Calculated properties

crystal; case; theory; remark; net Ni GPC at 400 °C [atoms/nm²]; net Si GPC at 400 °C [atoms/nm²]
ABC-type thermal ALD of NiSi on Ni/Si-terminated NiSi(111) (A = Ni(iPr-dad)2, B = SiCl4, C = H2); doses: 10 Pa for 2 s then 100 Pa for 10 s then 100 Pa for 10 s, with 5 s purges, iPr-dad: 1,4-diisopropyl-1,4-diazabutadiene; a mean-field microkinetic model on optB88-vdW//rev-vdW-DF2 (worse than guessing on published processes); "this model missed its lab check; growth from the precursor alone may be false; the model has no sink for the precursor's carbon, so any that stays limits growth; self-limited growth, off the film's composition, with solid C favoured; not yet steady"; 0.86; 0.00